| formula | space group | case | method | remark | result |
|---|---|---|---|---|---|
| m-HfO₂ (110) slab in vacuum (P21/c, 8 cation layers) | - | exchange of one O for 2 F on both faces, 1 per face per 38 Å² cell | r2SCAN+rVV10 | not checked against measurements | effective coordination number in cation layer 1 from the surface, averaged over both faces 5.8; effective coordination number in cation layer 2 from the surface, averaged over both faces 6.8; effective coordination number in cation layer 3 from the surface, averaged over both faces 6.7; effective coordination number in cation layer 4 from the surface, averaged over both faces 6.8 |
| rhodium | Fm3̄m | O-O pair (interstitial O), supercell, N_sites = 108 | r²SCAN | - | pair separation r(O–O) for the most stable structure identified 3.21 Å |
| amorphous InGaZnO₄ quenched at 270 K/ps | - | O atom (bonded to 1 In and 3 Zn; 2.79 Å from the defect) at an O vacancy holding one H (charge -1; as H on metal; the missing O was bonded to 2 In, 1 Ga and 1 Zn; nearest metals Ga at 1.8 Å, Zn at 1.9 Å, In at 2.3 Å, In at 3.5 Å and In at 3.6 Å) | r²SCAN | not checked against measurements; a learned potential made the glass; metals trap two of the electrons, and in HSE06 such forms are almost never as stable as charge +1; includes a lasting rearrangement of the glass; without the cell's charged background, about 0.2 eV higher per unit of positive charge; with the core hole its sign may differ | initial-state O 1s core-level shift (CLS) from the mean O binding energy in the defect-free film 0.24 eV; O 1s binding energy shift in the initial-state approximation, relative to the same atom without the defect -0.03 eV |
| a-In–Ga–Zn–O with cation ratio In:Ga:Zn = 1:3:2 | - | Zn atom (bonded to 4 O; 3.96 Å from the defect) at interstitial H (charge -1; as H on metal; nearest metals Ga at 1.6 Å, Zn at 1.8 Å, Ga at 3.0 Å, Ga at 3.3 Å and Zn at 3.4 Å) | r²SCAN | such values missed their lab check; a learned potential made the glass; usually not the lowest form at this charge | ⁶⁷Zn quadrupole coupling C_Q (eQV_zz/h) 51.4 MHz; EFG tensor asymmetry 0.34 |
| clean Si(100)-p(2×2) surface with asymmetric dimers | - | C atom (bonded to 3 H and Pt; C-Pt 2.10 Å) of intact adsorbed Pt(MeCp)Me3, adsorption density 0.85 nm⁻² | HSE06 ΔSCF on r2SCAN+rVV10 geometries | its lab check passed, but had no case like this; partly dissociated, with a bond stretched by over 18%; at best metastable, as a reacted form is lower; a charge-transfer final state, so the main line may lie higher | C 1s XPS peak position on a binding-energy scale zeroed at the adsorbate-free surface's vacuum level and calibrated with one measured line 288.23 eV |
| the aqueous conversion of [Ga(C3H4N2)(OH)(H2O)4]²⁺ (octahedral, singlet, ligand bound by 1 ring N, protonated at ring N) to [Ga(C3H4N2)(OH)(H2O)3]²⁺ (trigonal bipyramidal, singlet, ligand bound by 1 ring N, protonated at ring N) | - | balanced by liquid water; ligand, in any protonation state: pyrazole | r2SCAN-D4/SMD//B3LYP-D4 with no outer waters | not checked against measurements | standard Gibbs free energy change at 25 °C 24.1 kJ mol⁻¹ |
| *CH₃CH₂CH₂ → *CH₃CHCH₂ + *H over Ru(101̄1) | - | - | harmonic transition-state theory on r2SCAN+rVV10//rev-vdW-DF2 | the same calculation in rev-vdW-DF2 missed its lab check on barriers | 200 °C forward rate constant, log10(k/s⁻¹) 11.9; 300 °C forward rate constant, log10(k/s⁻¹) 12.1; 400 °C forward rate constant, log10(k/s⁻¹) 12.2; log10 of the reverse rate constant in s⁻¹ at 300 °C, per site at unit coverages 6.4 |
| gaseous PdF4⁺ | - | doublet, in loosely held pieces, cation of: palladium tetrafluoride | ωB97X-D3(BJ) | a ground state's spin is unsure | energy of zero-point vibrations 0.206 eV; lowest vibrational frequency in the harmonic approximation 36 1/cm; highest normal-mode frequency (harmonic) 1076 1/cm |
| pristine Mo(110) | - | reaction [C2H5O]* + HfCl4 → Cl* + [C2H5O]HfCl3 at a full inhibitor layer of ethanol (bound by EtOH → C2H5O* + ½ H2; 5.9 per nm²), 1.54 nm² supercell | r2SCAN+rVV10 | not checked against measurements | reaction energy from the separated reactants to the adsorbed products -1.35 eV |
| gaseous ZnEtPh | - | name: ethyl(phenyl)zinc | binary-encounter-Bethe (BEB) theory on Hartree-Fock orbitals with an ωB97M-V threshold | not checked against measurements | electron-impact ionization rate constant (Maxwellian EEDF, Te = 2 eV) 7.9e-16 m³/s; electron-impact ionization rate constant (Maxwellian EEDF, Te = 3 eV) 5.4e-15 m³/s; electron-impact ionization rate constant (Maxwellian EEDF, Te = 5 eV) 3.1e-14 m³/s; electron-impact ionization rate constant (Maxwellian EEDF, Te = 10 eV) 1.5e-13 m³/s |
| the gas-phase dissociative electron attachment e⁻ + NiOI → NiO + I⁻ | - | - | B2GP-PLYP-D3(BJ)//ωB97X-D3(BJ) | not checked against measurements; spin-contaminated | thermodynamic threshold energy at 0 K -0.34 eV |
| low-density amorphous SiO₂ | - | one H2O molecule | PBE0-D3(BJ) on r2SCAN+rVV10 geometries | not checked against measurements; the glass is a bond-switching model | ΔE_sol (free gas → lowest-energy site, negative if exothermic, median over 5 cells) -0.44 eV |
| amorphous Ga-Zn oxide (Ga:Zn = 2:1) | - | Ga atom (bonded to 4 O; 3.34 Å from the defect) at an O vacancy holding one H (charge -1; as H on metal; the missing O was bonded to 3 Ga; nearest metals Ga at 1.4 Å, Ga at 1.6 Å, Ga at 2.2 Å, Ga at 3.4 Å and Zn at 3.4 Å) | r²SCAN | not checked against measurements; a learned potential made the glass; metals trap two of the electrons, and in HSE06 such forms are almost never as stable as charge +1; without the cell's charged background, about 0.2 eV higher per unit of positive charge; with the core hole its sign may differ | initial-state Ga 1s core-level shift (CLS) from the mean Ga binding energy in the defect-free film 0.06 eV; Ga 1s binding energy shift in the initial-state approximation, relative to the same atom without the defect -0.19 eV |
| gas-phase reaction SeCl → Se + Cl | - | - | PBE0-D3(BJ) | - | Se-Cl internuclear distance to the outgoing ligand in the undissociated reactant 2.117 Å; total Mayer-Wiberg bond order to the leaving ligand 1.16; reciprocal of the compliance constant of the bond that breaks 298 N/m; Bader fragment charge of the leaving ligand before dissociation -0.30 e; bond snapping energy (electronic, unrelaxed fragments) 278 kJ mol⁻¹ |
| wurtzite ZnO | P63mc | Ti on Zn's site, charge +2, no free-carrier scattering, 1e20 defects/cm³, averaged over directions | r2SCAN + T-matrix and Boltzmann transport | this method missed its lab check on dopants that give free carriers; the defect's scattering is probably a little low | lattice thermal conductivity (LTC) at T = 200 K 56.7 W/(m K); lattice thermal conductivity (LTC) at T = 400 K 27.1 W/(m K); lattice thermal conductivity (LTC) at T = 600 K 17.3 W/(m K) |
| thermal ALD of PtSi on Si-terminated PtSi(011) (axes b < a < c) from Pt(CH3)3Cp, then Si2Cl6, then H2 | - | doses: 10 Pa for 2 s then 100 Pa for 10 s then 100 Pa for 10 s, with 5 s purges | a mean-field microkinetic model on optB88-vdW//rev-vdW-DF2 (worse than guessing on published processes) | this model missed its lab check; the model has no sink for the precursor's carbon, so any that stays limits growth; saturation is unsure, as dense layers rebuild the surface; self-limited growth, off the film's composition | net Pt growth per cycle at 400 °C 1.3 atoms/nm²; net Si growth per cycle at 400 °C 0.046 atoms/nm² |
| aqueous cleavage of the Ge-S bond of Ge(OH)3-SGeH3 (a cluster model of sulfur-passivated germanium) by water | - | associative mechanism, in pure water, 3 extra water molecules treated explicitly | ωB97M-V/SMD//B3LYP-D4 | this method missed its lab check | Gibbs energy of activation at 25 °C taken as the largest increase from the reactants or any preceding minimum 90.3 kJ mol⁻¹; log10(k_Eyring/s⁻¹) per bond at 25 °C in pure water -3.0 |
| Cl⁻ formation from gaseous ZrCl₄(CO) by electron-induced ion-pair dissociation, leaving ZrCl₃(CO)⁺ | - | - | ωB97M-V//ωB97X-D3(BJ) | not checked against measurements | thermodynamic threshold energy at 0 K 8.18 eV |
| NbBr* + H* → Nb* + HBr* on the silicon-terminated (101̄2) surface of NbSi₂ | - | - | harmonic transition-state theory on r2SCAN+rVV10//rev-vdW-DF2 | the same calculation in rev-vdW-DF2 missed its lab check on barriers; the surface itself rearranges; only an estimate, as no saddle converged | log10 of the reverse rate constant in s⁻¹ at 300 °C, per site at unit coverages 11.0 |
| a free-standing (100) film of 4 cation layers cut from cubic (Fm-3m) ZrO2 | - | bare | one-shot HSE06 on r2SCAN+rVV10 orbitals and geometries | not checked against measurements; the film left that phase as it relaxed, and what it became depends on the search; the k-mesh can miss a band edge | VBM depth below the mean vacuum level of the two faces 8.39 eV; electron affinity averaged over both surfaces 3.22 eV; calculated band gap (counting any surface states) 5.2 eV |
| gaseous AsF4 | - | name: arsenic tetrafluoride | CCSD(T)//ωB97X-D3(BJ) | not checked against measurements | IE_v 11.45 eV; AIE 9.16 eV; VEA 3.20 eV; adiabatic electron affinity EA_ad 4.38 eV; vertical electron detachment energy of the anion 5.39 eV |
| tantalum nitride | P6̄m2 | interstitial H (Hᵢ), lowest-energy site, H coordinated by 3 Ta and 6 N | r²SCAN | rough, from a coarse k-mesh | V_rel 2.3 Å3 |
| α-In₂Se₃ bilayer with inward-facing fourfold-coordinated sides along the AcBbA BcCaB → AcBbA CaAbC sliding path | - | sites labeled bottom to top, uppercase for anions and lowercase for cations | rev-vdW-DF2 | not checked against measurements; a layer's own planes slip at some shifts, so it may keep its form only by symmetry; sensitive to the choice of valence shells | interlayer binding energy 15.73 meV/Å²; maximum interlayer shear stress 310 MPa |
| hydrogenated amorphous silicon carbon nitride (SiCN:H) with 39 at.% H (model composition Si₃₆N₂₂C₂₈H₅₄) | - | reaction Si-N + H2O → Si-OH + H-N of one molecule with one Si-N bond, at one representative 1.72 Å Si–N bond, attacked Si coordinated by 3 N and 1 C, leaving N by 1 H and 2 Si at 118° and 128° to that bond | r2SCAN+rVV10 | the glass is a bond-switching model; other bonds change too; rough, as the saddle's unstable mode wasn't resolved; leaves out any barrier to the bond's final parting | change in zero-point energy from the isolated gas molecule and empty glass to the transition state 0.12 eV |
| capacitor at V = 0 (film: wurtzite Al₀.₆₇Sc₀.₃₃N (0001), both electrodes: TiN (111) with Ti termination) | - | 8 cation planes thick, ordered alloy with zigzag chains of the rarer cation, rock-salt TiN strained to fit the film, abrupt single-domain model, with 2/3 N added for each outermost cation at its top interface, polarized away from the top interface | RPBE on r2SCAN+rVV10 geometries | the same calculation in HSE06 missed its lab check; the electrode is strained by up to 5.6%; an electrode reconstructed | conduction-band offset from the electrode Fermi level (P away from the interface) 1.71 eV; n-type Schottky barrier with polarisation pointing towards the interface 1.52 eV; depth of the valence-band maximum below the electrode Fermi level (P away from the interface) 1.30 eV; p-type Schottky barrier with polarisation pointing towards the interface 1.49 eV |
| scandium trialuminide | Pm3̄m | free-standing 0.71 nm thick (111) film, 3 atomic planes, ordered array of 3.5 Cl adatoms per nm² on the upper surface, at 300 K, current flow in the [12̄1] direction | PBEsol on rescaled r2SCAN geometries | not checked against measurements | G_ball/W 2.91 G₀/nm; ballistic conductance normalised to cross-sectional area 0.320 ×10¹⁵ S/m²; ballistic G/A as a fraction of the bulk value 0.564; ratio of electrical conductivity to that of the bulk for a common constant relaxation time 0.205; ballistic conductance normalized to the clean-film value in the same crystallographic direction 0.962 |
| clean InP(110) | - | reaction AsH3(g) → AsH2* + H* (dissociative adsorption; AsH2 goes to the In atom and H to the P atom) at two top atoms that surface each other across a trough (bare In and bare P), 1.47 nm² cell | r2SCAN+rVV10 | charges from the smooth valence density | net Bader charge of the reacting In at the TS 0.87 e; net Bader charge of the reacting P at the TS -0.75 e; net Bader charge of the reacting As at the TS 0.29 e; net Bader charge of the reacting H at the TS 0.05 e |
| neutral B atom interacting with a neutral Sr atom in vacuum | - | ΔE = E_pair − ΣE_atom, lowest electronic state identified | scalar-relativistic MP2 | not checked against measurements | V(r = 0.125 Å) 8974.5 eV; V(r = 0.15 Å) 6476.4 eV; V(r = 0.2 Å) 3746.2 eV; V(r = 0.25 Å) 2419.2 eV; V(r = 0.3 Å) 1666.5 eV; V(r = 0.35 Å) 1165.1 eV |
| AlN (wurtzite), Zn content 8.33% and Ti content 8.33% of cation sites | - | (0001) thin film under -2% biaxial strain, one quasirandom Al₄₀Zn₄Ti₄N₄₈ supercell, monodomain state | r2SCAN+rVV10 | - | e33 (clamped-ion) -0.67 C/m2; e33 (internal-strain contribution) 1.96 C/m2; clamped-ion elastic stiffness C33 487 GPa |
| polar orthorhombic ZrO₂ (space group Pca2_1) with 3.12% of the cations replaced by Ta and 1.56% of the anions replaced by N | - | zero stress, single Zr₃₁TaO₆₃N SQS, homogeneous polarization switching via Pbcm, O ions crossing the cation planes | HSE06 on r2SCAN+rVV10 geometries | - | calculated band gap (at the transition state) 5.0 eV |
| S divacancy (both sites in one atomic plane) in a puckered SnS monolayer in vacuum | - | - | HSE | one charge is never the lowest in HSE06 (negative U); an unsure charge correction; such values missed their lab check | (2+/+) thermodynamic transition level above the valence band edge 0.86 eV; (2+/+) thermodynamic transition level below the conduction band edge 1.38 eV; CTL (+2/+1) w.r.t. vacuum -4.36 eV |
| gas-phase silylation reaction AlF₃ + SiH₄ → Al(SiH₃)F₂ + HF | - | - | transition-state theory with Eckart tunneling on PW6B95-D3(BJ)//ωB97X-D3(BJ) | not checked against measurements | base-10 logarithm of the limiting high-pressure rate constant k∞ in cm³ molecule⁻¹ s⁻¹ at 100 °C -34.0; base-10 logarithm of the limiting high-pressure rate constant k∞ in cm³ molecule⁻¹ s⁻¹ at 200 °C -29.4; base-10 logarithm of the limiting high-pressure rate constant k∞ in cm³ molecule⁻¹ s⁻¹ at 300 °C -26.3; base-10 logarithm of the limiting high-pressure rate constant k∞ in cm³ molecule⁻¹ s⁻¹ at 400 °C -24.1 |